Compound, Space group, Functional, Result
Ni2Sn2Y, #139, r²SCAN, Fermi-level DOS projected onto Y 4d orbitals (per eV per Y atom) 0.83; Fermi-level DOS projected onto Ni 3d orbitals (per eV per Ni atom) 0.71; Fermi-level DOS projected onto Sn 5s orbitals (per eV per Sn atom) 0.043; Fermi-level DOS projected onto Sn 5p orbitals (per eV per Sn atom) 0.32
GaMgScY, #216, r²SCAN, Fermi-level DOS projected onto Y 4d orbitals (per eV per Y atom) 0.92; Fermi-level DOS projected onto Sc 3d orbitals (per eV per Sc atom) 1.17; Fermi-level DOS projected onto Ga 4s orbitals (per eV per Ga atom) 0.010; Fermi-level DOS projected onto Ga 4p orbitals (per eV per Ga atom) 0.055
InPu3Rb3S8, #166, r2SCAN+rVV10, Fermi-level DOS projected onto In 5s orbitals (per eV per In atom) 0.009; Fermi-level DOS projected onto In 5p orbitals (per eV per In atom) 0.001; Fermi-level DOS projected onto Pu 6d orbitals (per eV per Pu atom) 0.039; Fermi-level DOS projected onto Pu 5f orbitals (per eV per Pu atom) 2.63; Fermi-level DOS projected onto S 3p orbitals (per eV per S atom) 0.028
Ba2MgAg3In4, P-4m2, r²SCAN, Fermi-level DOS projected onto Ba 5d orbitals (per eV per Ba atom) 0.76; Fermi-level DOS projected onto Ag 4d orbitals (per eV per Ag atom) 0.064; Fermi-level DOS projected onto In 5s orbitals (per eV per In atom) 0.050; Fermi-level DOS projected onto In 5p orbitals (per eV per In atom) 0.91